Simulation summary

- clean Cu(111) surface, reaction [C6H6N]* + Hf(MeCp)2Me2 → Me* + [C6H6N]Hf(MeCp)2Me (Hf(MeCp)2Me2 = dimethylbis(methylcyclopentadienyl)hafnium) at a full inhibitor layer of aniline (bound by aniline → C6H6N* + ½ H2; 5.4 per nm²), less one molecule per cell,, 1.48 nm² supercell, gas pressure 10 Pa: transition-state theory on r²SCAN+rVV10 (remark: not checked against measurements; a higher saddle may lie on the way; a lower path may exist; a surface atom is drawn up, over an unknown barrier; an inhibitor lifts off the surface, over an unknown barrier; an unconfirmed saddle; with estimated vibrations) lg(r_net / s⁻¹) per site, competing pathways excluded, T = 150 °C -26.9, lg(r_net / s⁻¹) per site, competing pathways excluded, T = 250 °C -22.2, lg(r_net / s⁻¹) per site, competing pathways excluded, T = 350 °C -19.0